Simulation summary

formula; symmetry; method; result; measured
half-Heusler TaCoSb; -; PBEsol, at 300 K with vibrations; V(300 K) from PBEsol including phonons 17.24 Å3/atom; -
SrPdGe3; I4mm; linear response in r²SCAN; electron-phonon coupling constant λ 0.52; -
Ca2Sn3O8; C2/m; DFT (r2SCAN); "ρ 5.20 g cm⁻³; decomposition energy ΔEd (compound minus competing phases) 17 meV/atom; atomisation energy per atom 5.16 eV per atom"; -
SbSeI; Pnma; r²SCAN+rVV10; "ρ 5.35 g cm⁻³; decomposition energy ΔEd (compound minus competing phases) 39 meV/atom; atomisation energy per atom 2.64 eV per atom"; density 5.88 g/cm³ (298 K, X-ray)
ScCrB4; Cmmm; DFT (r2SCAN); formation enthalpy -0.73 eV per atom; -
LaIr2GeSi; I4mm; DFT (r2SCAN); room-temperature resistivity 17.4 μΩ cm; -
Cu2ZnAl2; P-3m1; DFT-PBEsol; formation enthalpy -0.18 eV per atom; -
BaPb3F12; Cm; r²SCAN+rVV10; calculated direct band gap 2.94 eV; -